Compound  Space group  System  Functional  Volume [Å³ per atom]
C₁₆H₁₂O₂  P2₁  -  r²SCAN+D3(BJ)  10
TiNb5NiPt  Pmm2  -1.5% biaxial strain in the (100) plane  r2SCAN  16
tin germanide (SnGe₅)  Cm  1.5 GPa  GFN1-xTB (tight binding)  25
LaTa2Ge2  I4/mmm  -0.75% biaxial strain in the (100) plane  PBEsol  20
cesium rubidium silver arsenide (CsRb₂Ag₃As₂)  R-3m  -4.5% (0001) biaxial strain  PBEsol  28
Bi2Ta2O7  Fd-3m  -  r2SCAN  14
SnGe4Se5  Immm  -  r2SCAN  23
Nb-Ru-Co-Al compound NbRu₅CoAl₅  I-4m2  6 GPa  PBEsol  13